Computed values

rSCAN gives Sb at the Sn position (Sb(Sn)) in γ-tin(II) fluoride (space group P4_12_12) (1/8 substitution) a total spin magnetic moment of the cell of 1 μB and a largest atomic spin magnetic moment of 0.300 μB.